## MgO [Fm-3m], Ga on Mg's site next to interstitial H, charge -1, spin 1/2, about C3v symmetry, nucleus: Mg with 6 O at 1.94 to 2.13 Å, 4.21 Å from the atom with the most spin, mean of 3 alike
PBEsol on HSE06 geometries results
remark: this charge is never the stable one; the isotropic part lacks core polarization
²⁵Mg isotropic hyperfine coupling constant: -3.63 MHz
²⁵Mg axial hyperfine parameter b (A∥ = a + 2b): -0.12 MHz